DFT results

## InGaZnO4 (P2/m), Sc on Ga's site, Ga and Zn ordered in rows, charge 0, atom: O with 1 Ga at 1.87 Å, 2 Zn at 1.97 to 2.33 Å and 1 Sc at 2.01 Å, 2.0 Å from the defect
HSE06 ΔSCF on r2SCAN geometries results
remark: such values missed their lab check
O 1s core-level shift relative to the same site in the perfect crystal: -0.26 eV
O 1s BE shift referenced to the mean over O sites in the pristine host: 0.01 eV

## a-In–Ga–Zn–O with cation ratio In:Ga:Zn = 2:1:2, O atom (neighbours Ga at 1.82 Å (which has 4 O), Zn at 1.99 Å (4 O), In at 2.06 Å (5 O)), defect-free quenched configuration #1
HSE06 ΔSCF on r2SCAN geometries results
remark: not checked against measurements; a learned potential made the glass
O 1s XPS binding energy shift vs. the mean over O atoms in the defect-free film: -0.10 eV

## Si(110)–SiO2 interface, O atom (bonded to 2 Si at 1.62 to 1.64 Å with an angle of 127°; 2.3 Å from the defect's centre; 2.3 Å into the amorphous SiO2 from the interface) at an O vacancy (charge 0; 0.6 Å into the amorphous SiO2 from the interface) in a stack
PBEsol ΔSCF on HSE06 geometries results
remark: atoms' shifts narrowly missed their lab check; one small model of the interface
O 1s CLS vs. mean BE inside defect-free a-SiO2: -0.54 eV
initial-state term of the O 1s XPS chemical shift, measured from the mean peak position within the amorphous SiO2 layer of the model without the defect: 0.06 eV
O 1s final-state shift, referenced to the mean peak position in the interior of the pristine amorphous SiO2: -0.60 eV

## amorphous In-Ga-O with In:Ga = 3:1, O atom (neighbours Ga at 1.84 Å (which has 3 O), Ga at 1.95 Å (4 O), In at 2.20 Å (6 O); 2.4 Å from the defect) at an O vacancy holding one H (charge +1; as H on metal; the missing O was bonded to 1 In and 2 Ga; nearest metals Ga at 1.8 Å, Ga at 2.2 Å, In at 2.3 Å, In at 3.2 Å and Ga at 3.2 Å)
r2SCAN ΔSCF results
remark: not checked against measurements; a learned potential made the glass; without the cell's charged background, about 0.2 eV higher per unit of positive charge
O 1s XPS binding energy shift vs. the mean over O atoms in the defect-free film: 0.58 eV

## a-In–Ga–Zn–O with cation ratio In:Ga:Zn = 1:1:2, O atom (neighbours Ga at 1.88 Å (which has 4 O), Zn at 2.06 Å (4 O), In at 2.15 Å (6 O), In at 2.44 Å (6 O)), defect-free quenched configuration #5
LAK ΔSCF on r2SCAN geometries results
remark: not checked against measurements; a learned potential made the glass
O 1s XPS binding energy shift vs. the mean over O atoms in the defect-free film: 0.13 eV

## p(2×2)-O/Ir(111) (0.25 ML, fcc hollow), O atom (in CHO; bonded to C, and to Ir of the surface) of reacted HCHO (split into CHO (on Ir and O) and H (on Ir)), surface coverage 0.98 nm⁻²
r2SCAN ΔSCF on r2SCAN+rVV10 geometries results
remark: not checked against measurements; other products may be lower
O 1s core-level shift (CLS) from O bound to C in gas-phase HCHO after conversion to the vacuum scale by adding the adsorbate-free surface's work function: -2.30 eV
O 1s binding-energy shift excluding final-state relaxation, relative to O bound to C in gaseous HCHO and aligned to the vacuum level by adding the adsorbate-free work function: 1.57 eV
O 1s BE shift due to final-state effects, referenced to O bound to C in HCHO vapor (WF of the adsorbate-free surface added to the BE): -3.87 eV

## HfZrO4 (Pc), Si on Hf's site next to interstitial H, polar orthorhombic phase, Hf and Zr in alternate (001) planes, charge +1, atom: O with 1 Hf at 2.01 Å and 2 Zr at 2.03 to 2.13 Å, 1.9 Å from the defect
PBEsol ΔSCF on r2SCAN geometries results
remark: such values missed their lab check
O 1s core-level shift relative to the same site in the perfect crystal: -0.33 eV
O 1s BE shift referenced to the mean over O sites in the pristine host: -0.10 eV

## ZnO, Si atom occupying a Zn lattice site (SiZn), charge +2, atom: O with 1 Si at 1.66 Å and 3 Zn at 2.14 to 2.15 Å, 1.7 Å from the defect
r2SCAN ΔSCF results
remark: such values missed their lab check
change in oxygen 1s binding energy from its perfect-crystal value: 2.08 eV
O 1s BE shift due to initial-state effects, relative to the perfect lattice: 1.71 eV
core-hole screening component of the oxygen 1s XPS chemical shift vs. the defect-free crystal: 0.37 eV